{"formula": "Ga₂O₃ in the amorphous phase", "case": "Ga atom (neighbours O at 1.86, 1.96, 1.97, 2.03, 2.13 and 2.22 Å; nearest metal Ga at 2.93 Å; 3.04 Å from the defect) at interstitial H (charge 0; as H on metal; nearest metals Ga at 1.8 Å, Ga at 2.3 Å, Ga at 2.7 Å, Ga at 3.0 Å and Ga at 3.0 Å)", "xc": "r2SCAN", "remark": "a learned potential made the glass; this form is never the stable one in HSE06", "s contribution to the local spin moment in the PAW sphere [electrons]": -0.001, "p component of the local spin magnetization in the PAW sphere [electrons]": -0.001, "d-orbital spin population in the atom's PAW sphere [electrons]": 0.000}
{"formula": "amorphous InGaZnO4 of low density (5.24 g/cm³)", "case": "In atom (neighbours O at 2.08, 2.10, 2.12, 2.13 and 2.14 Å; nearest metal In at 3.23 Å; 4.66 Å from the defect) at an O vacancy (charge +1; the missing O was bonded to 2 In, 1 Ga and 1 Zn; nearest metals Ga at 1.8 Å, Zn at 2.3 Å, In at 2.4 Å, In at 3.1 Å and Ga at 3.7 Å)", "xc": "r2SCAN", "remark": "a learned potential made the glass; this form is never the stable one in HSE06", "s contribution to the local spin moment in the PAW sphere [electrons]": 0.005, "p component of the local spin magnetization in the PAW sphere [electrons]": 0.002, "d-orbital spin population in the atom's PAW sphere [electrons]": 0.001}
{"formula": "amorphous In-Ga-Zn-O (In:Ga:Zn = 1:1:2)", "case": "In atom (neighbours O at 2.08, 2.09, 2.15 and 2.17 Å; nearest metal Zn at 3.35 Å; 2.25 Å from the defect) at an O vacancy (charge +1; the missing O was bonded to 2 In and 2 Zn; nearest metals Zn at 1.7 Å, In at 2.3 Å, In at 2.8 Å, Zn at 3.1 Å and Ga at 3.1 Å)", "xc": "r2SCAN", "remark": "a learned potential made the glass; it may ionize in a larger cell; this form is never the stable one in HSE06", "s contribution to the local spin moment in the PAW sphere [electrons]": 0.005, "p component of the local spin magnetization in the PAW sphere [electrons]": 0.000, "d-orbital spin population in the atom's PAW sphere [electrons]": 0.000}